1. CH3NC(CH3)NCH(a) → CH3NC(CH3)NC(a) + H(a) on the Co(0001) facet: harmonic transition-state theory on RPBE//rev-vdW-DF2 log10 of the forward rate constant in s⁻¹ (200 °C) -1.4, log10 of the forward rate constant in s⁻¹ (300 °C) 0.9, log10 of the forward rate constant in s⁻¹ (400 °C) 2.6, log10 of the backward rate constant in s⁻¹ (300 °C, per site at unit coverages) -3.1
2. Al(CH3)F2* on Al-terminated D0₂₃ (tI16) ZrAl3(110): r2SCAN+rVV10//rev-vdW-DF2 (remark: the same calculation in rev-vdW-DF2 missed its lab check) adsorption energy (negative if bound) -2.26 eV, formation energy (against Al(s), CH4(g), HF(g) and H2(g)) -4.29 eV